Calculated properties

formula; space group; case; theory; remark; result
La3C2I; P-3m1; -; PET-OMAD-S (machine-learned potential); -; "G_Hill 18.68 GPa; Young's modulus (Voigt–Reuss–Hill average) 51.60 GPa; elastic constant C11 106.6 GPa; elastic constant C12 66.23 GPa; elastic constant C13 54.14 GPa; elastic constant C33 94.24 GPa"
S2W; -; sheet, in-plane strain: +0.75%, biaxial; PET-MAD-S 1.6 (machine-learned potential); without LO-TO splitting; ω_max(Γ) 410 cm^-1